Calculated properties

At the DFT-r2SCAN level, a film with its surfaces parallel to the (001) planes of Ba4PbAt4 (thickness t ≈ 11 Å (ordered-cell indices), Cl substitution at the outermost At sites) shows a conduction band minimum below the vacuum level of 1.82 eV.
According to r2SCAN+D3(BJ)-ATM, a neutral H monovacancy (VH) in a sheet of H3OBr (simulation box of 35 atoms) (remark: doubtful) has a conduction band minimum below the vacuum level of 6.50 eV.
According to DFT-r2SCAN, orthorhombic Zn2AlNO2(100) surface (Cmc2_1) (d_slab = 14.2 Å) has a conduction band minimum below the vacuum level of 3.41 eV.
At the HSE06+D3(BJ) level, a nanosheet of orthorhombic Sn2ZnO3 (Pmn2_1) (1-layer slab) shows a conduction band minimum below the vacuum level of 2.73 eV.
At the TASK level, a (100) film of BaAl2S4 (about 8 Å thick (on the ordered crystal's own axes)) shows a conduction band minimum below the vacuum level of 1.15 eV.
At the DFT-HSE06 level, the (110) surface of SrAuP (P213) (9.3 Å film) shows a conduction band minimum below the vacuum level of 1.72 eV.
According to DFT-HSE06, rhombohedral HgSbAs(11-20) surface (R3m) (d_slab = 7.8 Å) has a conduction band minimum below the vacuum level of 3.88 eV.
At the DFT-HSE06 level, rhombohedral Hg2Zn3Se2Te3(11-20) surface (R3m) (d_slab = 4.3 Å) shows a conduction band minimum below the vacuum level of 3.41 eV.
According to MS-B86bl, tetragonal Pb4SnSSe4(100) surface (I4/m) (d_slab = 9.5 Å) has a conduction band minimum below the vacuum level of 3.44 eV.
At the DFT-r2SCAN level, tetragonal SrLa2S2F4(100) surface (I4/mmm) (d_slab = 8.0 Å) shows a conduction band minimum below the vacuum level of 2.26 eV.
According to HISS, a nanosheet of monoclinic W2S3Te (P2/m) (2-layer slab) has a conduction band minimum below the vacuum level of 4.37 eV.
At the DFT (LDA) level, a nanosheet of 1T-CaI2 (1-layer slab) shows a conduction band minimum below the vacuum level of 3.19 eV.
At the TM level, the (100) surface of B5As3Sb2 (C2) (7.8 Å film) shows a conduction band minimum below the vacuum level of 4.81 eV.
At the DFT-r2SCAN level, the (101) surface of Rb2ZrCl4Br2 (I4/m) (6.0 Å film) shows a conduction band minimum below the vacuum level of 3.30 eV.
At the DFT (LDA) level, the (001) surface of HfS2 (Fd-3m) (5.1 Å film) shows a conduction band minimum below the vacuum level of 4.77 eV.
According to DFT-PBEsol, a film with its surfaces parallel to the (10-10) planes of Rb2LiCrI6 (thickness t ≈ 14 Å (ordered-cell indices), Cl substitution at the outermost I sites) has a conduction band minimum below the vacuum level of 3.91 eV.
According to r2SCAN+SOC, triclinic RhBi2(110) surface (P-1) (d_slab = 9.7 Å) has a conduction band minimum below the vacuum level of 4.05 eV.
According to DFT-HSE06, orthorhombic LiFeO3(100) surface (Pnna) (d_slab = 7.1 Å) (remark: not the ground state) has a conduction band minimum below the vacuum level of 6.75 eV.
According to DFT-PBEsol, orthorhombic Mg2CdSe2Te(100) surface (Cmc2_1) (d_slab = 19.6 Å) has a conduction band minimum below the vacuum level of 3.84 eV.
At the r2SCAN+D3(BJ) level, a nanosheet of trigonal Hf2ZrS3Se3 (P31m) (3-layer slab) (remark: doubtful) shows a conduction band minimum below the vacuum level of 5.18 eV.
According to DFT-r2SCAN, tetragonal AgZn2GaO4(100) surface (I-42m) (d_slab = 12.0 Å) has a conduction band minimum below the vacuum level of 6.09 eV.
At the PBEsol+U level, trigonal Cs2CeCl6(0001) surface (P-3m1) (d_slab = 18.0 Å) shows a conduction band minimum below the vacuum level of 4.56 eV.
According to DFT-r2SCAN, cubic IrPTe(001) surface (P2_13) (d_slab = 9.0 Å) has a conduction band minimum below the vacuum level of 4.66 eV.
According to HSE06+D3(BJ), a sheet of Hf5Se6Te4 (Cm) (1 layer) (remark: doubtful: this k-mesh is coarse for a metal) has a conduction band minimum below the vacuum level of 4.71 eV.